cubic magnesium oxide [Fm-3m], substitutional Sc on the Mg site complexed with substitutional B on the Mg site, charge +2, atom: Sc with 6 O at 2.05 to 2.17 Å, part of the defect
functional: r2SCAN ΔSCF
remark: such values missed their lab check, which had only other elements
Sc 2p binding energy minus that of scandium substituting for magnesium in charge state +1: 0.04 eV
initial-state contribution to the Sc 2p core-level shift relative to substitutional Sc on the Mg site in charge state +1: 0.01 eV
final-state screening term in ΔE<sub>B</sub>(Sc 2p) relative to Sc_Mg(q = +1): 0.03 eV

hexagonal gallium nitride, substitutional Sc on the Ga site complexed with substitutional Li on the Ga site, charge -2, atom: Sc with 4 N at 1.98 to 2.12 Å, part of the defect
functional: PBEsol ΔSCF on r2SCAN geometries
remark: such values missed their lab check, which had only other elements
Sc 2p binding energy minus that of scandium substituting for gallium in charge state 0: -1.03 eV